DFT results

When Ag3Tl3Te5Se (space group Cm) is calculated with HSE06 (remark: doubtful: the reference from which the result counts may be unsound), the energy of mixing from AgTlSe2 and AgTlTe2 in the R-3m structure is 4.568 meV/atom.